Simulation summary

[r2SCAN+rVV10] trivalent silicon defect bonded to three oxygen atoms near the interface of SiO₂ on the polar faces of 4H-SiC, 4.6 Å into the amorphous SiO2 from interface 1, the Si face, (0001), of 4H-SiC against SiO2, total charge 0, reaction: Si• + HF → Si-F + H (remark: one path at one site in one model; the released atom ends up bonded, not free; an end point may not be fully relaxed; more than one step, with one saddle converged; the reactants have a lower arrangement; not checked against measurements): Ea,fwd = 0.83 eV
[LC-ωPBE] a Si dangling bond (backed by two Si and one O) near the interface of SiO2 on Si(001) (model 3), 0.7 Å into the Si from interface 2, total charge 0, reaction: Si• + H2O → Si-OH + H (remark: one path at one site in one model; the released atom ends up bonded, not free; an end point may not be fully relaxed; more than one step, with one saddle converged; not checked against measurements): Ea,fwd = 0.09 eV
[HISS] O vacancy near the amorphous SiO₂/amorphous InGaZnO₄ interface (model 2), 1.3 Å into the amorphous InGaZnO4 from interface 2, total charge +1, reaction: H in the O vacancy → the vacancy + H on a nearby anion (remark: one path at one site in one model; not checked against measurements): Ea,fwd = 1.15 eV
[r²SCAN] threefold-coordinated Si atom bonded to two Si and one O, close to the interface of HfO₂/SiO₂ on Si(001), 0.6 Å into the Si from interface 1, the upper (001) face of Si against SiO2, total charge 0, reaction: Si-H + NH3 → Si-NH2 + H2 (remark: one path at one site in one model; an end point may not be fully relaxed; not checked against measurements): Ea,fwd = 1.40 eV, reverse reaction barrier = 1.46 eV, ΔE_rxn = -0.06 eV